[r²SCAN] Hf₃Pt₁₂Zn (P4/mmm): volume = 15.8 Å³ per atom
[r²SCAN] ReFeP (Pnma): volume = 11.6 Å³ per atom